DFT results

crystal  space group  theory  result
monoclinic Cd2Zn2Se3Te  Cm, No. 8  Stillinger-Weber (force field)  Hill-averaged shear modulus GH 30.17 GPa; E_VRH 77.53 GPa; Poisson's ratio νH in the Hill approximation 0.285; longitudinal wave speed cL in a polycrystal 4.224 km s⁻¹; transverse wave speed cT in a polycrystalline solid 2.317 km s⁻¹; Debye temperature from elastic constants 257.6 K
tetragonal LaGe2Al2  I4/mmm, No. 139  PBEsol  density of states within about 0.2 eV of the Fermi energy 0.454 states/eV per atom; polarization-averaged intraband plasma energy 5.481 eV; ab-plane unscreened plasma frequency 4.300 eV; Drude plasma energy ħω_p along the c axis 7.289 eV; direction-averaged ρλ 12.32 10⁻¹⁶ Ω m²; in-plane ρ0 × λ (⊥ c) 18.86 10⁻¹⁶ Ω m²